r²SCAN gives zinc at the arsenic position in tetragonal Cu3AsS4 (space group #121) (site fraction 1/5) a substitution energy E_sub of -1.13 eV.